At the r2SCAN level, Sr₃MoN₄ (space group Pmn2₁) shows a nearest-neighbour bond length d(Mo–N) of 1.83 Å and a nearest-neighbour bond length d(Sr–N) of 2.39 Å. According to r2SCAN, GdRh₅Si₃ (space group P6₃/m) has a nearest-neighbour bond length d(Rh–Si) of 2.31 Å and a nearest-neighbour bond length d(Gd–Rh) of 3.06 Å. At the r2SCAN level, Ni₅GaSe₈ (space group F-43m) shows a nearest-neighbour bond length d(Ni–Se) of 2.35 Å and a nearest-neighbour bond length d(Ga–Se) of 2.41 Å. At the r2SCAN+rVV10 level, NiTi₄Te₈ (space group C2/m) shows a nearest-neighbour bond length d(Ni–Te) of 2.67 Å and a nearest-neighbour bond length d(Ti–Te) of 2.73 Å. At the r2SCAN+rVV10 level, Sb4PTe7 (space group P-3m1) shows a nearest-neighbour bond length d(P–Te) of 2.89 Å and a nearest-neighbour bond length d(Sb–Te) of 2.99 Å. At the r2SCAN level, CaRu₆As₄ (space group P-6m2) shows a nearest-neighbour bond length d(Ru–As) of 2.43 Å and a nearest-neighbour bond length d(Ca–As) of 3.00 Å. According to r2SCAN+U, Mg₃Fe₃(AsO₄)₄ (space group P2₁/c) has a nearest-neighbour bond length d(As–O) of 1.65 Å, a nearest-neighbour bond length d(Mg–O) of 1.94 Å and a nearest-neighbour bond length d(Fe–O) of 2.00 Å. At the r2SCAN level, Ca2Ag3ZnGa4 (space group P-4m2) shows a nearest-neighbour bond length d(Ag–Ga) of 2.54 Å, a nearest-neighbour bond length d(Zn–Ga) of 2.59 Å and a nearest-neighbour bond length d(Ca–Ga) of 3.26 Å.